{"compound": "bismuth nickel hafnium oxide (Bi2NiHfO6)", "space_group": "R3", "method": "r²SCAN+U+rVV10", "net magnetic moment μ [μB/atom]": 0.00}
{"compound": "intermetallic LiHgIn3Bi4", "space_group": "P-43m", "method": "r²SCAN+rVV10", "net magnetic moment μ [μB/atom]": 0.00}
{"compound": "CoMnBO5", "space_group": "P21/c", "method": "r²SCAN", "net magnetic moment μ [μB/atom]": 0.00}
{"compound": "sodium nickel oxide (NaNi3O6)", "space_group": "Pmm2", "method": "r²SCAN+U+rVV10", "remark": "the magnetic order is undecided", "net magnetic moment μ [μB/atom]": 0.00}
{"compound": "barium gold gallium selenide (BaAuGaSe3)", "space_group": "Fdd2", "method": "r²SCAN+rVV10", "net magnetic moment μ [μB/atom]": 0.00}
{"compound": "RbB2F7", "space_group": "P1", "method": "r²SCAN", "net magnetic moment μ [μB/atom]": 0.00}
{"compound": "silver zinc oxide (Ag2Zn3O4)", "space_group": "P-42m", "method": "r²SCAN", "net magnetic moment μ [μB/atom]": 0.00}
{"compound": "AgCuNi2Fe2O4(BO3)2", "space_group": "Pbam", "method": "r²SCAN+U", "net magnetic moment μ [μB/atom]": 0.33}